First-principles data

| Compound | Symmetry | System | Method | Remark | Result |
|---|---|---|---|---|---|
| strontium cadmium oxide (Sr2CdO3) | Immm | - | DFT (PBEsol) | - | volume 15.5 Å³ per atom |
| Na2LiSbS4 | P-42m | - | optB86b-vdW | - | volume 35.7 Å³ per atom |
| ordered Mg0.5Zn0.5Se | P-4m2 | at 6 GPa | hybrid DFT (HSE06) | - | volume 22.6 Å³ per atom |
| InGa6As5Sb2 | Imm2 | +2% biaxial strain in the (001) plane | DFT (PBEsol) | without LO-TO splitting | top optical phonon 250 cm⁻¹ |
| W-Mo compound W5Mo4 | I4/mmm | - | DFT (r2SCAN) | - | volume 15.8 Å³ per atom |
| La3ScS | Pm-3m | - | DFT (LDA) | - | longitudinal speed of sound in a polycrystal 4.204 km/s; transverse speed of sound in a polycrystal 2.287 km/s; elastic Debye temperature 239.1 K |
| cobalt tin fluoride (CoSnF6) | R-3 | - | DFT (LDA) | doubtful: it relaxed to a cell whose proportions differ from the given one's by over 8% | energy of formation -2.44 eV per atom |
| Nb2PtAl3 | P3m1 | - | vdW-DF-cx | doubtful: it includes the strain energy of another functional's geometry | energy of formation -0.22 eV per atom |
| cadmium zinc selenide (CdZn5Se6) | P-4m2 | - | DFT (r2SCAN) | - | density 5.338 g/cm³; mean distance to the nearest neighbour 2.473 Å; lattice constant a 4.049 Å; lattice constant c 17.32 Å; mean distance from the Se site to its 4 nearest neighbours 2.488 Å |
| Ga4N3As | P3m1 | - | DFT (r2SCAN) | - | resistivity at 300 K 28.2 μΩ cm |
| YNbO4 | I41/amd | +3% shear strain between [100] and [001] | DFT (r2SCAN) | - | static permittivity 12.6 |
| Ag-Cu-In compound Ag2CuIn | P4/mmm | - | DFT (PBEsol) | - | volume 16.4 Å³ per atom |